Calculated properties

1. rhombohedral Tl3PS3 in R3m, rhombohedral: DFT (r2SCAN) electron effective mass m* 0.55 mₑ
2. OsAlCl6 in R-3m, on the lattice of OsTlCl6: AM05 largest local magnetic moment (spin contribution) 1.838 Bohr magnetons
3. orthorhombic NbNiSi in Imma, orthorhombic: hybrid DFT (HSE06) elastic-constant Debye temperature T_D 606.0 K
4. cubic tetranickel nitride in Pm-3m, cubic, (001)-plane biaxial strain: -2.4%: DFT (r2SCAN) mass density 8.473 g/cm^3, average nearest-neighbor distance ⟨d_NN⟩ 1.966 Å, shortest Ni–neighbor distance in the first coordination shell 1.801 Å, d_max from Ni to its first coordination shell 2.603 Å, out-of-plane strain normal to (001) 1.788 %
5. tetragonal PbSr3S4 in P4/mmm, tetragonal: hybrid DFT (HSE06) (remark: without LO-TO splitting) ω_max(Γ) 244 1/cm
6. hexagonal Ti6GeSi2 in P-62m, hexagonal: TM atomic volume 15.7 Å3/atom
7. rhombohedral Pb4SnSe2Te3 in R3m, rhombohedral: hybrid DFT (HSE06) calculated direct gap E_g,dir 0.726 eV, m_h* (harmonic average over directions) 0.150 mₑ
8. MgHg6Se5Te2 in R3m: DFT (r2SCAN) lattice parameter a 4.442 Å, unit-cell edge length c 75.85 Å, mass density 7.217 g/cm^3, average nearest-neighbor distance ⟨d_NN⟩ 2.689 Å
9. rhombohedral In3GaAsBi3 in R3m, rhombohedral: r2SCAN+rVV10 atomic volume 33.7 Å3/atom
10. kesterite CZTS, (001) biaxial strain, ε_∥ = +2.4%, ε_⊥ = 0: DFT (r2SCAN) average nearest-neighbor distance ⟨d_NN⟩ 2.362 Å, shortest S–neighbor distance in the first coordination shell 2.341 Å, d_max from S to its first coordination shell 2.466 Å
11. Na2MnSnCl6 in R3: DFT (r2SCAN) atomic volume 25.4 Å3/atom
12. A15 Ta3Sb: hybrid DFT (HSE06) lowest ω_opt(Γ) (< 0 if imaginary) 90.83 1/cm